gaseous V(vinyl)Cl3, name: trichloro(vinyl)vanadium; binary-encounter-Bethe (BEB) theory on G0W0 levels//ωB97X-D3(BJ) (remark: not checked against measurements); peak electron-impact total ionization cross section (TICS): 18.8 Å²; electron energy E_max at peak ionization cross section: 72 eV
gaseous Si(nPr)F3, name: trifluoro(propyl)silane; binary-encounter-Bethe (BEB) theory on G0W0 levels//ωB97X-D3(BJ) (remark: this method missed its lab check); peak electron-impact total ionization cross section (TICS): 13.8 Å²
gaseous SnMe3(CH2Ph), name: (benzyl)trimethyltin; binary-encounter-Bethe (BEB) theory on G0W0 levels//ωB97X-D3(BJ) (remark: this method missed its lab check); peak electron-impact total ionization cross section (TICS): 31.5 Å²
gaseous ZnCl(OEt), name: chloro(ethoxo)zinc; binary-encounter-Bethe (BEB) theory on G0W0 levels//ωB97X-D3(BJ) (remark: this method missed its lab check); peak electron-impact total ionization cross section (TICS): 13.5 Å²
gaseous TeH, name: tellurium monohydride; binary-encounter-Bethe (BEB) theory on G0W0 levels//ωB97X-D3(BJ) (remark: this method missed its lab check); peak electron-impact total ionization cross section (TICS): 6.27 Å²
gaseous 4-FC6H4NH2, name: 4-fluoroaniline; binary-encounter-Bethe (BEB) theory on G0W0 levels//ωB97X-D3(BJ) (remark: this method missed its lab check); peak electron-impact total ionization cross section (TICS): 17.0 Å²
gaseous LaCl2(NHtBu), name: (tert-butylamido)dichlorolanthanum; binary-encounter-Bethe (BEB) theory on Hartree-Fock orbitals with an ωB97M-V threshold (remark: not checked against measurements); peak electron-impact total ionization cross section (TICS): 23.9 Å²; electron energy E_max at peak ionization cross section: 73 eV
gaseous GeCl(NH2)2, name: diamidochlorogermanium; binary-encounter-Bethe (BEB) theory on G0W0 levels//ωB97X-D3(BJ) (remark: this method missed its lab check); peak electron-impact total ionization cross section (TICS): 12.7 Å²
gaseous PdCpH, name: (cyclopentadienyl)hydridopalladium; binary-encounter-Bethe (BEB) theory on G0W0 levels//ωB97X-D3(BJ) (remark: not checked against measurements); peak electron-impact total ionization cross section (TICS): 19.6 Å²; electron energy E_max at peak ionization cross section: 74 eV
gaseous ZnCl2(PMe3), name: dichloro(trimethylphosphine)zinc; binary-encounter-Bethe (BEB) theory on Hartree-Fock orbitals with an ωB97M-V threshold (remark: this method missed its lab check); peak electron-impact total ionization cross section (TICS): 20.4 Å²
gaseous ZnF, name: zinc monofluoride; binary-encounter-Bethe (BEB) theory on Hartree-Fock orbitals with an ωB97M-V threshold (remark: this method missed its lab check); peak electron-impact total ionization cross section (TICS): 3.91 Å²
gaseous ZnCl(OPh), name: chloro(phenoxo)zinc; binary-encounter-Bethe (BEB) theory on Hartree-Fock orbitals with an ωB97M-V threshold (remark: this method missed its lab check); peak electron-impact total ionization cross section (TICS): 18.8 Å²